Task: estimate the HSE result for Li on Ga's site next to Si on Ga's site in wurtzite GaN in P63mc (charge +1, spin 1, about C1 symmetry, nucleus: Ga with 4 N at 1.92 to 1.98 Å, 1.94 Å from the atom with the most spin).
Answer: nuclear quadrupole coupling constant (NQCC) of gallium-69 -14.9 MHz, EFG asymmetry parameter η 0.62, Voronoi spin population of the atom -0.006 electrons, s-projected spin magnetization within the atom's PAW sphere -0.006 electrons, Np↑ − Np↓ in the atom's PAW sphere -0.010 electrons and Nd↑ − Nd↓ in the atom's PAW sphere 0.009 electrons